non-modulated tetragonal Ni₂FeGa
functional: DFT-PBE
net magnetic moment μ: 0.83 μB per atom
experiment: Ni2FeGa (orthorhombic martensite): saturation moment per atom = 0.792 μB (5 K)

strontium zirconium selenide in Pnma
functional: DFT-r2SCAN
net magnetic moment μ: 0.00 μB per atom